{"formula": "wurtzite GaN", "case": "B at the Ga position adjacent to Sc at the Ga position (B_Ga–Sc_Ga), charge +1, spin 1/2, about Cs symmetry, nucleus: Ga with 4 N at 1.94 to 1.95 Å, 3.49 Å from the atom with the most spin", "xc": "PBEsol on HSE06 geometries", "remark": "the isotropic part lacks core polarization", "isotropic hyperfine parameter a(⁶⁹Ga) [MHz]": -14.2, "⁶⁹Ga anisotropic hyperfine parameter b (A∥ = a + 2b) [MHz]": 0.59}